Computed values

| Crystal | System | Functional | Remark | Energy difference ΔE with respect to O at the surface adsorption site [eV] |
|---|---|---|---|---|
| O at a subsurface interstitial site of W(110) | O adlayer at 10.5 at./nm² (6 at./cell), most weakly held atom buried at its energetically preferred site no more than 2.15 Å down, rest of the layer still on the surface | RPBE on rescaled rev-vdW-DF2 geometries | the same calculation in rev-vdW-DF2 missed its lab check on pure metals | 3.82 |